Calculated properties

With r2SCAN meta-GGA, we obtain for Gd3CuSiS7 (P63) a quadrupole coupling size (Cu) of 46.6 MHz, a highest NQR line (Cu) of 23.3 MHz, a field gradient Vzz (Si) of -0.92 ×10²¹ V/m² and a field gradient's asymmetry (Si) of 0.00.
With r²SCAN+rVV10, we obtain for Zn5Te4S (Imm2) a mean electron effective mass of 0.16 m_e.
Calculations on Sc4AsPS2 (P2/m) with r2SCAN meta-GGA yield a mean Bader charge (Sc) of 1.67 e, a mean Bader charge (As) of -1.76 e, a mean Bader charge (P) of -1.88 e and a mean Bader charge (S) of -1.53 e.
With HSE06 hybrid DFT, we obtain for Ba2CaCu2CdO6 (P4/mmm) a theoretical band gap of 1.45 eV.